At the PET-MAD-S 1.6 (machine-learned potential) level, Y3AgAl3Ge2 (space group P-62m) shows an elastic stiffness coefficient c$_{44}$ of 59.37 GPa, a Poisson's ratio (Hill) of 0.265, a longitudinal sound speed in the polycrystalline material of 4.989 km s⁻¹, a polycrystalline transverse sound velocity of 2.821 km s⁻¹ and a θ$_{D}$^el of 341.8 K.
At the MACE-MPA-0 (machine-learned potential) level, BaSrCa$_{2}$P$_{2}$O (space group No. 107) shows an elastic stiffness coefficient c$_{44}$ of 25.73 GPa, a Poisson's ratio (Hill) of 0.248, a longitudinal sound speed in the polycrystalline material of 5.195 km s⁻¹, a polycrystalline transverse sound velocity of 3.009 km s⁻¹ and a θ$_{D}$^el of 340.4 K.
At the Stillinger-Weber (force field) level, Cd5S2SeTe2 (space group R3m) shows an elastic stiffness coefficient c$_{44}$ of 25.67 GPa, a Poisson's ratio (Hill) of 0.271, a longitudinal sound speed in the polycrystalline material of 3.920 km s⁻¹, a polycrystalline transverse sound velocity of 2.197 km s⁻¹ and a θ$_{D}$^el of 237.4 K.
According to PBEsol+D3(BJ), NaScOsH$_{6}$ (space group No. 216) has an elastic stiffness coefficient c$_{44}$ of 56.76 GPa, a Poisson's ratio (Hill) of 0.230, a longitudinal sound speed in the polycrystalline material of 5.202 km s⁻¹, a polycrystalline transverse sound velocity of 3.082 km s⁻¹ and a θ$_{D}$^el of 506.0 K.
At the DFT (PBEsol) level, Zr$_{2}$MoRh (space group No. 225) shows an elastic stiffness coefficient c$_{44}$ of 56.67 GPa, an isotropically averaged Drude plasma energy of 5.069 eV, a directionally averaged resistivity–mean free path product of 9.785 10⁻¹⁶ Ω m², a Poisson's ratio (Hill) of 0.316, a longitudinal sound speed in the polycrystalline material of 5.484 km s⁻¹ and a polycrystalline transverse sound velocity of 2.843 km s⁻¹.
At the PET-OMat-S (machine-learned potential) level, Li$_{3}$CuCl$_{4}$ (space group No. 160) shows an elastic stiffness coefficient c$_{44}$ of 8.16 GPa, a Poisson's ratio (Hill) of 0.353, a longitudinal sound speed in the polycrystalline material of 4.320 km s⁻¹, a polycrystalline transverse sound velocity of 2.057 km s⁻¹ and a θ$_{D}$^el of 251.8 K.
According to SevenNet-0 (machine-learned potential), BaZnGa2Ge (space group I-4m2) has an elastic stiffness coefficient c$_{44}$ of 8.00 GPa, a Poisson's ratio (Hill) of 0.405, a longitudinal sound speed in the polycrystalline material of 3.041 km s⁻¹, a polycrystalline transverse sound velocity of 1.215 km s⁻¹ and a θ$_{D}$^el of 143.7 K.
According to SevenNet-0 (machine-learned potential), BaLaCu$_{2}$Bi$_{2}$ (space group No. 164) has an elastic stiffness coefficient c$_{44}$ of 14.69 GPa, a Poisson's ratio (Hill) of 0.349, a longitudinal sound speed in the polycrystalline material of 2.886 km s⁻¹, a polycrystalline transverse sound velocity of 1.388 km s⁻¹ and a θ$_{D}$^el of 151.6 K.
At the SevenNet-0 (machine-learned potential) level, Bi3O4Br (space group P4/mmm) shows an elastic stiffness coefficient c$_{44}$ of 8.21 GPa, a Poisson's ratio (Hill) of 0.328, a longitudinal sound speed in the polycrystalline material of 3.047 km s⁻¹, a polycrystalline transverse sound velocity of 1.541 km s⁻¹ and a θ$_{D}$^el of 193.4 K.
According to PET-OMAD-S (machine-learned potential), InBiS$_{2}$ (space group No. 160) has an elastic stiffness coefficient c$_{44}$ of 16.25 GPa, a Poisson's ratio (Hill) of 0.313, a longitudinal sound speed in the polycrystalline material of 3.041 km s⁻¹, a polycrystalline transverse sound velocity of 1.587 km s⁻¹ and a θ$_{D}$^el of 179.8 K.
According to PET-OMAD-S (machine-learned potential), Cs$_{2}$LiRhBr$_{6}$ (space group No. 164) has an elastic stiffness coefficient c$_{44}$ of 2.11 GPa, a maximum phonon frequency at Γ (simulation cell) of 293.3 1/cm, a Poisson's ratio (Hill) of 0.295, a longitudinal sound speed in the polycrystalline material of 1.991 km s⁻¹, a polycrystalline transverse sound velocity of 1.074 km s⁻¹ and a θ$_{D}$^el of 114.3 K.
At the DFT-LDA level, InGa$_{2}$AlSb$_{4}$ (space group No. 160) shows an elastic stiffness coefficient c$_{44}$ of 26.30 GPa, a Poisson's ratio (Hill) of 0.269, a Vickers hardness predicted by an empirical model of 4.342 GPa, a longitudinal sound speed in the polycrystalline material of 4.099 km s⁻¹, a polycrystalline transverse sound velocity of 2.303 km s⁻¹ and a θ$_{D}$^el of 247.2 K.
According to MACE-MPA-0 (machine-learned potential), Rb$_{2}$MgI$_{2}$Cl$_{2}$ (space group No. 139) has an elastic stiffness coefficient c$_{44}$ of 4.12 GPa, a maximum phonon frequency at Γ (simulation cell) of 322.1 1/cm, a Poisson's ratio (Hill) of 0.317, a longitudinal sound speed in the polycrystalline material of 2.592 km s⁻¹, a polycrystalline transverse sound velocity of 1.343 km s⁻¹ and a θ$_{D}$^el of 128.9 K.
According to rVV10, Mo$_{4}$S$_{3}$SeTe$_{4}$ (space group No. 156) has an elastic stiffness coefficient c$_{44}$ of 15.32 GPa and a Poisson's ratio (Hill) of 0.252.
At the PET-OMat-S (machine-learned potential) level, MnIrBr6 (space group R-3) shows an elastic stiffness coefficient c$_{44}$ of 17.10 GPa, a maximum phonon frequency at Γ (simulation cell) of 196.9 1/cm, a Poisson's ratio (Hill) of 0.247, a longitudinal sound speed in the polycrystalline material of 2.671 km s⁻¹, a polycrystalline transverse sound velocity of 1.548 km s⁻¹ and a θ$_{D}$^el of 172.2 K.
At the PET-OMat-S (machine-learned potential) level, ScNb$_{2}$Al (space group No. 123) shows an elastic stiffness coefficient c$_{44}$ of 62.86 GPa and a Poisson's ratio (Hill) of 0.387.